DFT results

| Crystal | Symmetry | System | Theory | Remark | Result |
|---|---|---|---|---|---|
| orthorhombic RbTl$_{2}$NbO$_{4}$ | Pmn2$_{1}$ | - | r²SCAN+rVV10 | - | layer electron affinity 1.64 eV; layer thickness between outermost nuclei 5.06 Å; layer spacing in the crystal 7.30 Å; shortest contact between layers 3.73 Å |
| monoclinic Cr(SO$_{4}$)F | C2/c | (001) face, half a plane of Cr termination above O | r²SCAN+U | - | moment within spheres of topmost atoms (Cr) 2.37 μB |
| orthorhombic La$_{3}$B$_{2}$N$_{4}$ | Immm | (011) face, N termination above La | DFT (r2SCAN) | - | work function 3.07 eV |
| Ag2 Ge1 S4 Zn1 | Pmn21, orthorhombic | neutral germanium vacancy (VGe), germanium chemical potential at its upper limit | DFT (r2SCAN) | - | change of net moment 0.0 μB |
| monoclinic Y$_{6}$As$_{3}$PSe$_{2}$ | C2/m | (11$\bar{2}$) face, Y$_{6}$As$_{3}$PSe$_{2}$ termination above Y$_{6}$As$_{3}$PSe$_{2}$ | DFT (r2SCAN) | - | outer atoms move out from slab middle (Y) -0.15 Å; outer atoms move out from slab middle (Se) 0.10 Å; outer atoms move out from slab middle (As) 0.11 Å; outer atoms move out from slab middle (P) 0.02 Å |
| Ba8Rh2Ir | C2/m | - | r²SCAN+rVV10 | - | exfoliation energy 35.1 meV/Å²; exfoliation energy 205 meV/atom; layer states at Fermi level 1.01 per eV per atom; layer work function 2.54 eV; layer thickness between outermost nuclei 4.85 Å |
| RbCl | - | neutral Cl vacancy, rock-salt, charge 0, unpaired electrons: 1 | hybrid DFT (HSE06) | this method missed its lab check | formation energy (against half a free Cl2 molecule) 4.60 eV |
| orthorhombic Y$_{3}$Co$_{2}$Ge$_{3}$ | Cmcm | (010) face, 2 Y termination above 2 Ge | DFT (r2SCAN) | - | tensile surface stress averaged over directions 1.2 N/m |
| Fe$_{0.5}$Ni$_{0.5}$MoO$_{4}$ | P2/c | random solid solution | r²SCAN+U | The cell didn't keep the structure that is given, since the atoms of one kind of site moved 0.09 Å together, so its values are those of a distorted form | mean lengths of the given structures bonds (Ni–O) 2.07 Å; mean lengths of the given structures bonds (Fe–O) 2.11 Å |
| CdAs2 | I4122 | As vacancy | DD-RSH-CAM | - | transition level above valence band (+1/0) 0.93 eV; transition level below conduction band (+1/0) 0.00 eV |
| SI2O6 | C2/c | O vacancy, site 8f at 0.22 0.49 0.14 | hybrid DFT (HSE06) | - | transition level above valence band (0/-1) 2.03 eV; transition level below conduction band (0/-1) 1.06 eV; transition level above valence band (-1/-2) 2.57 eV; transition level below conduction band (-1/-2) 0.51 eV |
| Si | - | substitutional gold atom neighboring a substitutional germanium atom (Au$_{\mathrm{Si}}$–Ge$_{\mathrm{Si}}$) | hybrid DFT (HSE06) | - | binding energy (positive if they attract) (Au_Si(+1) + Ge_Si(0) → Au_Si–Ge_Si(+1)) 0.04 eV; binding energy (positive if they attract) (Au_Si(0) + Ge_Si(0) → Au_Si–Ge_Si(0)) -0.02 eV; binding energy (positive if they attract) (Au_Si(-1) + Ge_Si(0) → Au_Si–Ge_Si(-1)) -0.06 eV |